Computed values

cubic Na(111) on top of orthorhombic Y3Ge4(001), lattice match 2 by r2SCAN+rVV10 => interface separation energy 0.983 J/m^2, closest atomic contact across the interface 2.91 Å, ΔΦ (Na relative to Y3Ge4) -1.70 eV
trigonal CaMg2As2(10-11) on top of cubic BaSnO3(100) by r2SCAN+rVV10 => interface separation energy 1.89 J/m^2, closest atomic contact across the interface 2.12 Å, interface dipole -0.276 eV
tetragonal Ba2Nb5O9(001) on top of SiC(110) (F-43m) by r2SCAN+rVV10 (remark: this method failed a lab check: work of separation) => interface separation energy 1.89 J/m^2
tetragonal MgH2(110) on top of hexagonal WSe2(0001) by r2SCAN+rVV10 => interface separation energy 0.259 J/m^2, closest atomic contact across the interface 2.80 Å, interface dipole 0.0388 eV